{"formula": "LaCuZnP₂", "sg": "P3m1", "case": "n-type carriers", "xc": "HSE06 with spin–orbit coupling", "Seebeck coefficient at 300 K and a carrier concentration of 1e+18 cm⁻³ [μV K⁻¹]": -478, "Seebeck coefficient at 300 K and a carrier concentration of 1e+19 cm⁻³ [μV K⁻¹]": -283, "Seebeck coefficient at 300 K and a carrier concentration of 1e+20 cm⁻³ [μV K⁻¹]": -114, "Seebeck coefficient at 300 K and a carrier concentration of 1e+21 cm⁻³ [μV K⁻¹]": -31}
{"formula": "CaCO₃-IIIb", "case": "p-type transport", "xc": "r²SCAN with spin–orbit coupling", "Seebeck coefficient at 300 K and a carrier concentration of 1e+18 cm⁻³ [μV K⁻¹]": 690, "Seebeck coefficient at 300 K and a carrier concentration of 1e+19 cm⁻³ [μV K⁻¹]": 492, "Seebeck coefficient at 300 K and a carrier concentration of 1e+20 cm⁻³ [μV K⁻¹]": 296, "Seebeck coefficient at 300 K and a carrier concentration of 1e+21 cm⁻³ [μV K⁻¹]": 117}
{"formula": "LaBN₂", "sg": "P1̄", "case": "p-type transport", "xc": "r²SCAN with spin–orbit coupling", "Seebeck coefficient at 300 K and a carrier concentration of 1e+18 cm⁻³ [μV K⁻¹]": 624, "Seebeck coefficient at 300 K and a carrier concentration of 1e+19 cm⁻³ [μV K⁻¹]": 427, "Seebeck coefficient at 300 K and a carrier concentration of 1e+20 cm⁻³ [μV K⁻¹]": 239, "Seebeck coefficient at 300 K and a carrier concentration of 1e+21 cm⁻³ [μV K⁻¹]": 91}
{"formula": "rock-salt GeSe", "sg": "Fm-3m", "case": "electrons", "xc": "HSE06 with spin–orbit coupling", "Seebeck coefficient at 300 K and a carrier concentration of 1e+18 cm⁻³ [μV K⁻¹]": -303, "Seebeck coefficient at 300 K and a carrier concentration of 1e+19 cm⁻³ [μV K⁻¹]": -181, "Seebeck coefficient at 300 K and a carrier concentration of 1e+20 cm⁻³ [μV K⁻¹]": -86, "Seebeck coefficient at 300 K and a carrier concentration of 1e+21 cm⁻³ [μV K⁻¹]": -45}
{"formula": "PbSe₂", "sg": "Pa3̄", "case": "p-type transport", "xc": "HSE06 with spin–orbit coupling", "Seebeck coefficient at 300 K and a carrier concentration of 1e+18 cm⁻³ [μV K⁻¹]": 333, "Seebeck coefficient at 300 K and a carrier concentration of 1e+19 cm⁻³ [μV K⁻¹]": 154, "Seebeck coefficient at 300 K and a carrier concentration of 1e+20 cm⁻³ [μV K⁻¹]": 48}
{"formula": "BaYGe₄N₇", "sg": "P6₃mc", "case": "p-type transport", "xc": "HSE06 with spin–orbit coupling", "Seebeck coefficient at 300 K and a carrier concentration of 1e+18 cm⁻³ [μV K⁻¹]": 714, "Seebeck coefficient at 300 K and a carrier concentration of 1e+19 cm⁻³ [μV K⁻¹]": 516, "Seebeck coefficient at 300 K and a carrier concentration of 1e+20 cm⁻³ [μV K⁻¹]": 318, "Seebeck coefficient at 300 K and a carrier concentration of 1e+21 cm⁻³ [μV K⁻¹]": 119}
{"formula": "Ba₂Cu₂ThS₅", "sg": "C2/m", "case": "n-type carriers", "xc": "r²SCAN with spin–orbit coupling", "remark": "The undoped crystal's own electrons and holes change the coefficient by 10 μV/K or more up to 10¹⁸ per cm³ at 900 K, and the second set's often at heavier doping and lower temperature too. Those values hang on the gap, and on giving electrons and holes the same relaxation time. r2SCAN usually makes a gap too narrow. HSE06 gives these bands a gap of 1.72 eV", "Seebeck coefficient at 300 K and a carrier concentration of 1e+18 cm⁻³ [μV K⁻¹]": -440, "Seebeck coefficient at 300 K and a carrier concentration of 1e+19 cm⁻³ [μV K⁻¹]": -247, "Seebeck coefficient at 300 K and a carrier concentration of 1e+20 cm⁻³ [μV K⁻¹]": -90, "Seebeck coefficient at 300 K and a carrier concentration of 1e+21 cm⁻³ [μV K⁻¹]": -18}
{"formula": "ordered BaZr₀.₁₂₅Ti₀.₈₇₅O₃", "sg": "I4mm", "case": "p-type transport", "xc": "HSE06 with spin–orbit coupling", "Seebeck coefficient at 300 K and a carrier concentration of 1e+18 cm⁻³ [μV K⁻¹]": 637, "Seebeck coefficient at 300 K and a carrier concentration of 1e+19 cm⁻³ [μV K⁻¹]": 439, "Seebeck coefficient at 300 K and a carrier concentration of 1e+20 cm⁻³ [μV K⁻¹]": 246, "Seebeck coefficient at 300 K and a carrier concentration of 1e+21 cm⁻³ [μV K⁻¹]": 76}
{"formula": "AgBO₂", "sg": "Cc", "case": "p-type transport", "xc": "HSE06 with spin–orbit coupling", "Seebeck coefficient at 300 K and a carrier concentration of 1e+18 cm⁻³ [μV K⁻¹]": 572, "Seebeck coefficient at 300 K and a carrier concentration of 1e+19 cm⁻³ [μV K⁻¹]": 375, "Seebeck coefficient at 300 K and a carrier concentration of 1e+20 cm⁻³ [μV K⁻¹]": 189, "Seebeck coefficient at 300 K and a carrier concentration of 1e+21 cm⁻³ [μV K⁻¹]": 43}
{"formula": "Sr3SbBO3", "sg": "P63/mmc", "case": "electrons", "xc": "r²SCAN with spin–orbit coupling", "Seebeck coefficient at 300 K and a carrier concentration of 1e+18 cm⁻³ [μV K⁻¹]": -583, "Seebeck coefficient at 300 K and a carrier concentration of 1e+19 cm⁻³ [μV K⁻¹]": -386, "Seebeck coefficient at 300 K and a carrier concentration of 1e+20 cm⁻³ [μV K⁻¹]": -197, "Seebeck coefficient at 300 K and a carrier concentration of 1e+21 cm⁻³ [μV K⁻¹]": -68}
{"formula": "pyrite-type PtBi2", "sg": "Pa-3", "case": "electrons", "xc": "HSE06 with spin–orbit coupling", "Seebeck coefficient at 300 K and a carrier concentration of 1e+18 cm⁻³ [μV K⁻¹]": 7, "Seebeck coefficient at 300 K and a carrier concentration of 1e+19 cm⁻³ [μV K⁻¹]": 7, "Seebeck coefficient at 300 K and a carrier concentration of 1e+20 cm⁻³ [μV K⁻¹]": 5, "Seebeck coefficient at 300 K and a carrier concentration of 1e+21 cm⁻³ [μV K⁻¹]": -14}
{"formula": "SrLaGa3O7", "sg": "Cmm2", "case": "electrons", "xc": "r²SCAN with spin–orbit coupling", "Seebeck coefficient at 300 K and a carrier concentration of 1e+18 cm⁻³ [μV K⁻¹]": -376, "Seebeck coefficient at 300 K and a carrier concentration of 1e+19 cm⁻³ [μV K⁻¹]": -188, "Seebeck coefficient at 300 K and a carrier concentration of 1e+20 cm⁻³ [μV K⁻¹]": -56}